First-principles data

| crystal | symmetry | method | remark | energy of mixing from Cr3Ir and Cr3Rh in the Pm-3n structure [meV/atom] |
|---|---|---|---|---|
| Cr12Ir3Rh | Fm-3 | revTPSS | doubtful: it includes the strain energy of another functional's geometry | -0.655 |